Ta-substituted rutile GeO2 (P42/mnm) ([Ta] = 2.2×10²¹ cm⁻³, 6.25% of Ge sites) (periodic dopants in the neutral charge state, lattice vectors of the r2SCAN-relaxed undoped host, spin-orbit effects omitted) was studied in DFT-r2SCAN (remark: not checked against measurements; dopant states pin the Fermi level, so the carrier count is an estimate), where its mean energy of the lowest majority-spin Ta d level in the conduction band above the valence band edge equals 3.08 eV, its E_min(Ta d, majority spin, CB) − E_VBM equals 2.89 eV, its lowest majority-spin Ta d CB resonance, upper edge above E_v equals 3.16 eV, its occupancy of the lowest majority-spin Ta d level in the conduction band equals 92 % and its PDOS weight on Ta of the lowest majority-spin Ta-d conduction-band level equals 75 %.